Calculated properties

Ti2CN (R-3m), B substituting for N, 1 in 7
functional: DFT-PBEsol
mean density of states in a window of roughly ±0.4 eV centred on E_F: 0.283 states/eV per atom

MoTe₄W (P2₁/m)
functional: DFT (r2SCAN)
mean density of states in a window of roughly ±0.4 eV centred on E_F: 0.267 states/eV per atom

fluorite-type NiSi₂, Pt on the Ni site, 1 of 8 replaced
functional: DFT-PBE
mean density of states in a window of roughly ±0.4 eV centred on E_F: 0.286 states/eV per atom

CGa₄ (R3̄m), neutral C vacancy (4-fold site), 30-atom simulation cell
functional: DFT-PBEsol
mean density of states in a window of roughly ±0.4 eV centred on E_F: 0.268 states/eV per atom

TiVZn6 (P4/mmm)
functional: DFT-PBE
mean density of states in a window of roughly ±0.4 eV centred on E_F: 0.625 states/eV per atom

CoFeO₆Sr₂ (Fm3̄m), neutral Sr vacancy, 40-atom simulation cell
functional: DFT (LDA)
remark: doubtful
mean density of states in a window of roughly ±0.4 eV centred on E_F: 0.468 states/eV per atom
M_tot per cell: 22.65 μB

(010) RhSi surface (P2₁/c), 6.9 Å thick film
functional: DFT-PBE
mean density of states in a window of roughly ±0.4 eV centred on E_F: 0.378 states/eV per atom

K₃Pb (Pm3̄m)
functional: DFT-PBE
remark: doubtful
mean density of states in a window of roughly ±0.4 eV centred on E_F: 0.902 states/eV per atom
alloy formation energy referenced to the Fm3̄m phases of potassium and lead: -6.075 meV atom⁻¹

S₅Sn₄Te₃ (Cm), neutral S vacancy (site 2 of 4), 24-atom simulation cell
functional: DFT-PBEsol
mean density of states in a window of roughly ±0.4 eV centred on E_F: 0.284 states/eV per atom

Al₂NbNi (I4̄m2), Si on the Al site (site 2 of 2), 1 of 18 replaced
functional: DFT-PBEsol
mean density of states in a window of roughly ±0.4 eV centred on E_F: 0.812 states/eV per atom

C₃Mo₂SiTi₂ (P6₃/mmc), Hf on the Mo site, 25% Hf-doped
functional: WC
mean density of states in a window of roughly ±0.4 eV centred on E_F: 0.395 states/eV per atom

ZrPtS2Se2 (P-3m1), P substituting for Se (next to 3 Zr), 1 in 16
functional: PBE+D3(BJ)
mean density of states in a window of roughly ±0.4 eV centred on E_F: 0.153 states/eV per atom

CoNiPt (P3m1)
functional: DFT (r2SCAN)
mean density of states in a window of roughly ±0.4 eV centred on E_F: 1.014 states/eV per atom
spin polarisation of the electronic states near the Fermi level: -67.42 %
maximum site-projected spin moment: 2.105 μB

pyrite-type PdSe₂, Sb on the Se site, 1 of 16 replaced
functional: DFT (r2SCAN)
mean density of states in a window of roughly ±0.4 eV centred on E_F: 0.531 states/eV per atom

S₂V (P3̄m1)
functional: DFT (LDA)
mean density of states in a window of roughly ±0.4 eV centred on E_F: 0.587 states/eV per atom

MnN₂Na₄S (P4/mmm), neutral S antisite on the N site, 32-atom simulation cell
functional: MS2
mean density of states in a window of roughly ±0.4 eV centred on E_F: 0.263 states/eV per atom

B₄ReRu (P6̄m2), Mn on the Ru site, 1 of 4 replaced
functional: DFT (r2SCAN)
mean density of states in a window of roughly ±0.4 eV centred on E_F: 0.198 states/eV per atom

B₆La (Pm3̄m)
functional: LAK
mean density of states in a window of roughly ±0.4 eV centred on E_F: 0.125 states/eV per atom

MoN (P31c), C on the N site (site 2 of 2), 1 of 16 replaced
functional: DFT-PBE
mean density of states in a window of roughly ±0.4 eV centred on E_F: 0.425 states/eV per atom

N₃TiVZr (P3̄m1)
functional: DFT-PBE
mean density of states in a window of roughly ±0.4 eV centred on E_F: 0.551 states/eV per atom

FeIrMn2 (Fm-3m), neutral Ir vacancy, 32-atom cell
functional: LAK
mean density of states in a window of roughly ±0.4 eV centred on E_F: 1.049 states/eV per atom
spin polarisation of the electronic states near the Fermi level: -21.27 %
M_tot per cell: 81.29 μB
maximum site-projected spin moment: 3.498 μB

FeSe, ultrathin sheet
functional: DFT (LDA)
remark: doubtful
mean density of states in a window of roughly ±0.4 eV centred on E_F: 0.774 states/eV per atom

C₅Hf₆ (C2/m), Cl on the C site (site 1 of 3), 20% Cl-doped
functional: DFT-PBE
mean density of states in a window of roughly ±0.4 eV centred on E_F: 0.350 states/eV per atom

BInSc₃ (R3̄m)
functional: PW91
remark: doubtful
mean density of states in a window of roughly ±0.4 eV centred on E_F: 0.830 states/eV per atom